Computed values

With r²SCAN+rVV10, we obtain for NiCr2S4 in C2/m an electron effective mass for density of states calculations of 1.73 mₑ, a lightest principal electron mass of 1.00 mₑ, a heaviest principal electron mass of 2.96 mₑ, an energy separation to the next conduction band at the CBM of 0.34 eV, a density of states effective mass of holes m_dh of 1.86 mₑ and a hole effective mass in the lightest direction of 0.60 mₑ. With r²SCAN, we obtain for LiGa2 in Imma a ΔH_f of -0.27 eV/atom. Calculations on LaGaAlH in P3m1 with r²SCAN yield a cell volume per atom of 18.2 Å³ per atom. With r²SCAN+rVV10, we obtain for Hg4SiSe6 in Cc a calculated Kane energy at the minimum direct band gap of 1.92 eV. With r²SCAN, we obtain for BaBO2(OH) in P2_1/c an ε_s of 9.8. With HSE, we obtain for Cs2GeF6 in P-3m1 a calculated E_g (direct) of 8.69 eV. With r²SCAN, we obtain for BaPd2Zn2 in I4/mmm a ΔH_f of -0.53 eV/atom. With r²SCAN+D4, we obtain for α-gallium germanium telluride an electron effective mass for density of states calculations of 0.32 mₑ, a minimum interband spacing to the next-higher band over near-edge electron states of 0.59 eV, a lightest principal electron mass of 0.16 mₑ, a heaviest principal electron mass of 0.26 mₑ, an energy separation to the next conduction band at the CBM of 0.63 eV and a density of states effective mass of holes m_dh of 0.38 mₑ. With r²SCAN+rVV10, we obtain for AlS4 in I4_1/amd a calculated density of 2.14 g/cc, an energy above the lowest-energy combination of other phases of 273 meV per atom, a cohesive energy per atom of 3.57 eV/atom and a total density of states (TDOS) at E_F of 0.36 per eV per atom. Calculations on AlPS4 in P222 with optB86b-vdW yield a calculated density of 2.07 g/cc and an energy above the lowest-energy combination of other phases of 26 meV per atom. Calculations on K2MnTe2 in Ibam with r²SCAN+rVV10 yield a net spin moment of 0.00 μB per atom. With GGA-PBEsol, we obtain for CsFeAl2 in P4/nmm a net spin moment of 0.00 μB per atom.